Calculated properties

Within HSE06, S on Si's site near the interface of SiO2 on Si(001) (model 3) (in the silicon, 3.7 Å away from interface 1) (remark: one site in one model; one charge is only metastable; this method missed its lab check) is found to have a transition level above valence band of Si (+2/+1) of -0.11 eV.
Within HSE06, a Si vacancy plus 2 H atoms near the interface of Si₄O₅N₂ on an Si(001) substrate (in the silicon, 3.4 Å away from interface 1) (remark: one site in one model; this method missed its lab check) is found to have a transition level above valence band of Si (0/-1) of 0.93 eV.
F at an O vacancy near the interface of Al-doped HfO₂/SiO₂ on Si(001) (0.5 Å into the amorphous SiO2 from interface 2, the first interface of SiO2 with HfO2) was studied in HSE06 (remark: one site in one model; one charge is only metastable; the passivant doesn't stay bonded at the defect; this method missed its lab check), where its transition level above valence band of Si (0/-1) equals -1.21 eV.